First-principles data

Within r2SCAN meta-GGA, ZrSnO4 (Pmn2_1, No. 31) is found to have a ΔHf of -2.77 eV atom⁻¹.

Within r2SCAN meta-GGA, MgZnAl2Sb2Te2 (Pm, No. 6) is found to have a ΔHf of -0.51 eV atom⁻¹.

WSeS (P-3m1, No. 164) was studied in r2SCAN+rVV10, where its ΔHf equals -0.75 eV atom⁻¹.

Within vdW-DF-cx, SrSbSe2F (P4/nmm) is found to have a ΔHf of -1.76 eV atom⁻¹.

Within r2SCAN meta-GGA, orthorhombic ZnSiN2 is found to have a ΔHf of -0.96 eV atom⁻¹.

Within r2SCAN+rVV10, Ga3Se2S (C2/m, No. 12) is found to have a ΔHf of -0.68 eV atom⁻¹.

SrCaV4O8 (C2, No. 5) was studied in r2SCAN+U, where its ΔHf equals -2.76 eV atom⁻¹.

La2Rh3Al9 (Cmcm, No. 63) was studied in r2SCAN meta-GGA, where its ΔHf equals -0.83 eV atom⁻¹.

Within r2SCAN meta-GGA, Ag2BeSiSe4 (Pmn2_1, No. 31) is found to have a ΔHf of -0.45 eV atom⁻¹.

Within vdW-DF-cx, Ca2LaN2 (P-3m1, No. 164) is found to have a ΔHf of -1.10 eV atom⁻¹.

Within r2SCAN+rVV10, GaAs5 (Pna2_1, No. 33) is found to have a ΔHf of -0.05 eV atom⁻¹.

Within r2SCAN+rVV10, TiNb3Te3I5 (Cm) is found to have a ΔHf of -0.68 eV atom⁻¹.

Within r2SCAN meta-GGA, ScGeSbTe4 (Pnma, No. 62) is found to have a ΔHf of -0.54 eV atom⁻¹.

SnMoO2F6 (Amm2, No. 38) was studied in r2SCAN+U+rVV10, where its ΔHf equals -2.46 eV atom⁻¹.

Within r2SCAN meta-GGA, FeSn (P4/mmm, No. 123) is found to have a ΔHf of 0.46 eV atom⁻¹.

Measurements on YN (cubic, Fm-3m) find a formation enthalpy of -299.2 kJ/mol (298 K). Within HSE06 hybrid DFT, YN (P6_3/mmc, No. 194) is found to have a ΔHf of -1.71 eV atom⁻¹.

Within r2SCAN+rVV10, Rb2BrCl5 (R-3m) is found to have a ΔHf of -1.28 eV atom⁻¹.

Within optB88-vdW, BiInTe (Pnma, No. 62) is found to have a ΔHf of -0.22 eV atom⁻¹.

SiNOF5 (P1, No. 1) was studied in r2SCAN+rVV10, where its ΔHf equals -2.35 eV atom⁻¹.

Bi4Ti3O12 (I-43d, No. 220) was studied in GGA-PBEsol, where its ΔHf equals -2.13 eV atom⁻¹.

Within r2SCAN+rVV10, RbTlCdSe3 (Cc, No. 9) is found to have a ΔHf of -0.79 eV atom⁻¹.

Within HSEsol, GaAlSb2 (P-4m2) is found to have a ΔHf of -0.24 eV atom⁻¹.

Pb4Zr3GeO12 (R3m, No. 160) was studied in HSE06 hybrid DFT, where its ΔHf equals -2.24 eV atom⁻¹.

Li3Ti4NiPt3In3Sn (Cm) was studied in r2SCAN+rVV10, where its ΔHf equals -0.68 eV atom⁻¹.